Ni2Rh5Mn [#139] by PBEsol => volume 12.7 Å³/atom
HfAg3NaS4 [#215] by HSE06 => calculated smallest direct gap 3.011 eV
CsKS [Pnma], on the lattice of RbKS by DD-PBE0 => calculated band gap 4.46 eV
Sc2Gd2O [#123], 8 GPa by HSE06 => magnetic moment 2.86 μB/atom